| Formula | Symmetry | Case | Method | Remark | Result |
|---|---|---|---|---|---|
| Ba₂CaSSe₃Sn | Pm, monoclinic | - | optB88-vdW | - | mean atomic volume 32 Å³/atom |
| Al₂MoW₅ | P4̄m2, tetragonal | - | GGA-PBEsol | - | ΔEf -0.1 eV atom⁻¹ |
| F₆NbZn | P312, trigonal | biaxial ε∥ = +0.8%, (0001) plane | r²SCAN | without LO-TO splitting | ω_max(Γ) 614 1/cm |
| GaIn₃P₂Sb₂ | Cm, monoclinic | - | SG4 | - | ΔEf -0.1 eV atom⁻¹ |
| Sn8PbSi | I-4 | - | GGA-PBEsol | - | ΔEf 0.1 eV atom⁻¹ |
| Pt₃SbZn₂ | P3̄m1, trigonal | in the Rh₃Zn₂Sb lattice | r²SCAN | - | (ρλ)_c 8.407 10⁻¹⁶ Ω m² |
| C54 Ge₂Ti | - | ε_[001] = -1%, uniaxial | HSE | - | lowest optical phonon frequency at Γ (imaginary shown as negative) 95.08 1/cm |
| AgAu₄Ba₂Cd₂Zn | C222, orthorhombic | - | vdW-DF-C09 | doubtful | mixing energy relative to BaCdAu₂Ag and BaCdAu₂Zn in the I4̄m2 structure -10.88 meV per atom |
| Br₅ClInLi₂Rb | P1, triclinic | under an applied pressure of 2 GPa | GGA-PBEsol | - | lowest optical phonon frequency at Γ (imaginary shown as negative) 44.69 1/cm; mean electronic dielectric constant ε∞ 3.285; n_avg (long-wavelength limit, mean over directions) 1.813 |
| CdCl₂F₂Rb₂ | I4/mmm, tetragonal | - | GGA-PBEsol | without LO-TO splitting | ω_max(Γ) 311 1/cm |
| O₉Pb₃SrTa₂ | P6₃/m, hexagonal | - | GGA-PBEsol | - | elastic Debye temperature θD 208.9 K |
| OPb₂SnSr | P4/mmm, tetragonal | in the Ba₂SrSnO lattice | GGA-PBEsol | doubtful | density of electronic states g(E) within roughly 0.2 eV on either side of the Fermi level 0.274 states/eV per atom |
| TaCu2In | Fm-3m | +2% biaxial strain in the (110) plane | HSE | - | lowest optical phonon frequency at Γ (imaginary shown as negative) 124.8 1/cm |
| Ta2AsP | Pmc21 | on the lattice of Mo2AsP | GGA-PBEsol | - | electron-phonon coupling constant λ 0.203; electronic mean free path ℓ at room temperature 10.47 nm |
| Bi₂KMg₂Rb | P4mm, tetragonal | - | DFT-LDA | doubtful: it includes the strain energy of another functional's geometry | mixing energy relative to RbMgBi and KMgBi in the P4/nmm structure 2.320 meV per atom |
| AuBaGe₃ | I4mm, tetragonal | - | GGA-PBEsol | without LO-TO splitting | ω_max(Γ) 202 1/cm |
| BaBrS | Immm, orthorhombic | - | optPBE-vdW | without LO-TO splitting | ω_max(Γ) 446 1/cm |
| FLuO | R3̄m, rhombohedral | - | PBE0-1/3 | - | mean atomic volume 12 Å³/atom |
| AsGa₃PSb | C222, orthorhombic | - | rev-vdW-DF2 | doubtful: it includes the strain energy of another functional's geometry | ΔEf -0.2 eV atom⁻¹ |
| GeLi₂Se₃ | Imm2, orthorhombic | biaxial ε∥ = +1%, (001) plane | PET-MAD-S 1.6+D3(BJ) (machine-learned potential) | - | energy relative to the unstrained structure 0.639 meV per atom; mean biaxial stress (tension positive) 0.429 GPa |
| AlN₄ScY₂ | Pmmm, orthorhombic | - | DFT-LDA | doubtful: the gap is so narrow that the bands may be inverted | electron effective mass m* 0.15 m0 |
| Ba2ZnAl | P4/mmm | - | mBEEF | - | ΔEf -0.1 eV atom⁻¹ |
| Sr2AlFeO6 | Fm-3m | - | r²SCAN | not the ground state; doubtful: the cell and its end members may not have kept one structure | mixing energy relative to SrFeO₃ and SrAlO₃ in the Pm3̄m structure -41.97 meV per atom |
| Cd₃MgSe₄ | Pmm2, orthorhombic | - | GGA-PBEsol | without LO-TO splitting | ω_max(Γ) 280 1/cm |